We ran r2SCAN on Y2CoRu3P4 (C222) (under biaxial strain of -1% in the (001) plane) and found that its density of states within about 0.2 eV of the Fermi level is 0.456 states/eV per atom, its energy relative to the unstrained cell is 3.596 meV/atom and its mean in-plane stress, positive in tension is -3.837 GPa.
We ran LDA on AlRh2NiC (P4/mmm) and found that its density of states within about 0.2 eV of the Fermi level is 0.655 states/eV per atom.